Computed values

HSE06 on r2SCAN geometries run on amorphous InGaZnO4 (cooled at 270 K/ps), O atom (bonded to 1 In, 1 Ga and 1 Zn; 3.54 Å from the defect) at an O vacancy holding one H (charge +1; as H on metal; the missing O was bonded to 2 In, 1 Ga and 1 Zn; nearest metals Ga at 1.8 Å, Zn at 2.2 Å, In at 2.6 Å, In at 2.8 Å and Ga at 3.3 Å) (remark: such values missed their lab check; a learned potential made the glass) finished: quadrupole coupling C_Q of ¹⁷O = 5.41 MHz
rev-vdW-DF2 run on BN(C(CH3)(NCH3))(CH3) adsorbed on Ru(0001) (remark: this method missed its lab check) finished: formation energy (against BH3(g), NH3(g), CH4(g) and H2(g)) = 0.72 eV
GGA-PBEsol run on otherwise H-saturated Si(110) surface, band of the Si-H stretch of SiH bonded to three Si (2 modes per cell) at the reacting site after the step SiH2Cl2(g) → SiH2Cl* + Cl* (at two bonded surface atoms (bare Si and bare Si)), in-plane cell area of 1.3 nm² (remark: the product may have lower forms) finished: harmonic wavenumber (intensity-weighted mean) = 2096 cm-1
RPBE//rev-vdW-DF2 run on CHCCHC adsorbed on the Rh(111) surface (remark: the same calculation in rev-vdW-DF2 missed its lab check) finished: formation energy (against CH4(g) and H2(g)) = 5.84 eV
HSE06 (relaxed in HSE06) run on interstitial N2 in a-In2O3, EF = E_CBM, with respect to N2(g), site bordering a void, geometry at charge 0: N2 molecule, both N atoms without metal bonds (remark: a learned potential made the glass; not checked against measurements; without dispersion; one site in one model) finished: formation energy (charge 0) = 1.11 eV
HSE run on H_i near the a-Al2O3/a-InGaZn4O7 interface, on the a-InGaZn4O7 side, 1.7 Å from interface 2, bonds: 1 O at charge +1, 2 Zn at charge -1 (remark: one site in one model; its depth differs with its charge) finished: net spin moment (charge state +1) = 0.00 μB, length of the H atom's shortest bond, to O (charge state +1) = 0.963 Å, intrinsic atomic orbital (IAO) charge of the H atom (charge state +1) = 0.38 e
optB88-vdW//r2SCAN+rVV10 run on pristine (100) surface of TiN, reaction [C4H12NSi]* + Mo(NMe2)4 → NMe2* + [C4H12NSi]Mo(NMe2)3* (Mo(NMe2)4 = tetrakis(dimethylamido)molybdenum) at a full inhibitor layer of bis(dimethylamino)dimethylsilane (bound by SiMe2(NMe2)2 → SiC4H12N* + C2H6N*; 1.1 per nm²), A = 1.78 nm² per cell (remark: not checked against measurements; a higher saddle may lie on the way; from a constrained structure, not a true saddle) finished: transition-state energy (relative to the separated reactants) = 3.33 eV
r²SCAN run on Si dangling bond back-bonded to three N atoms near the interface of Si3N4 on the polar faces of GaN, 5.1 Å into the amorphous Si3N4 from interface 2, the N face, (000-1), of GaN against Si3N4, total charge 0, reaction: Si-H + HF → Si-F + H2 (remark: one path at one site in one model; not checked against measurements) finished: forward barrier = 1.69 eV, reverse barrier = 0.70 eV, reaction energy (final less initial state) = 1.00 eV
B2GP-PLYP-D3(BJ)//ωB97X-D3(BJ) run on gaseous ZrCp2Cl2, name: dichlorobis(cyclopentadienyl)zirconium (remark: not checked against measurements) finished: vertical ionization energy = 8.58 eV, adiabatic ionization energy = 8.35 eV, vertical electron affinity = 0.35 eV, adiabatic electron affinity = 0.81 eV, anion vertical detachment energy = 1.05 eV
HSE06 on r2SCAN geometries run on amorphous Ga-Zn-O with Ga:Zn = 1:2, O atom (bonded to 1 Ga and 2 Zn; 2.86 Å from the defect) at an O vacancy holding one H (charge +1; as H on metal; the missing O was bonded to 4 Zn; nearest metals Zn at 1.8 Å, Zn at 2.0 Å, Zn at 2.5 Å, Zn at 3.0 Å and Ga at 3.0 Å) (remark: such values missed their lab check; a learned potential made the glass) finished: quadrupole coupling C_Q of ¹⁷O = 5.47 MHz
GGA-PBEsol run on F at the asymmetric 35.4° grain boundary (1 -4 1)/(-11 -4 5) (Σ27) in L12 Al3Sc, lowest-energy solute arrangement identified, 1.88 per nm² (remark: not checked against measurements; the solute changed the boundary's structure) finished: segregation energy from its most stable site in bulk Al3Sc (negative if bound) (mean per solute atom) = -1.81 eV
ωB97M-V//ωB97X-D3(BJ) run on gas-phase dissociative attachment (e + C2F3Cl → CF2 + CFCl⁻), parent molecule: chlorotrifluoroethylene (remark: not checked against measurements) finished: thermochemical threshold energy at 0 K = 2.44 eV